costibite CoSbS (Pmn21), electrons
functional: r2SCAN + spin-orbit coupling
remark: The undoped crystal's own electrons and holes change the coefficient by 10 μV/K or more up to 10²⁰ per cm³ at 300 K, up to 10²⁰ at 600 K and up to 10²¹ at 900 K, and the second set's often at heavier doping and lower temperature too. Those values, of which some even have their sign reversed, hang on the overlap, and on giving electrons and holes the same relaxation time. r2SCAN can close a real gap. HSE06 gives these bands a gap of 0.58 eV
thermoelectric power at 900 K and a carrier density of 1e+18 cm⁻³: -8 μV/K
thermoelectric power at 900 K and a carrier density of 1e+19 cm⁻³: -12 μV/K
thermoelectric power at 900 K and a carrier density of 1e+20 cm⁻³: -46 μV/K
thermoelectric power at 900 K and a carrier density of 1e+21 cm⁻³: -146 μV/K